First-principles data

| Crystal | Space group | measured | Functional | Formation energy per atom [eV atom⁻¹] |
|---|---|---|---|---|
| HfMoGe | Pnma | - | DFT (PBEsol) | -0.6 |
| MgNiGe | Pnma | - | r2SCAN meta-GGA | -0.4 |
| silver aluminum selenide (AgAl5Se8) | F-43m | - | r2SCAN meta-GGA | -0.9 |
| scandium aluminum silicide (Sc16Al47Si) | I4/mmm | - | r2SCAN meta-GGA | -0.5 |
| scheelite-type BaMoO4 | I41/a | formation enthalpy = -372.4 kcal/mol, or -2.691 eV/atom (298 K) | HSE06 hybrid DFT | -2.6 |
| barium molybdenum oxide (Ba3Mo2O7) | I4/mmm | - | r2SCAN meta-GGA | -2.7 |
| Sc3Pb intermetallic | I4/mmm | - | r2SCAN meta-GGA | -0.4 |
| NiGaSn intermetallic | F-43m | - | r2SCAN meta-GGA | -0.2 |